{"compound": "N_O near the Al2O3/Al0.25Ga0.75N(0001) interface", "system": "2.8 Å into the amorphous Al2O3 from interface 1, the Ga face, (0001), of Al0.25Ga0.75N against Al2O3, at a site bonded to 4 Al", "method": "HSE06", "remark": "one site in one model; the glass itself may hold the carrier; this method missed its lab check", "ε(+3/+2) − E_VBM, Al0.25Ga0.75N [eV]": 0.65, "depth of the (+3/+2) level below the Al0.25Ga0.75N conduction band minimum [eV]": 3.07, "+3/+2 trap level above the valence band edge of amorphous Al2O3 [eV]": 1.09, "separation between the amorphous Al2O3 conduction-band edge and the +3/+2 trap level, E_C − E_t [eV]": 4.35}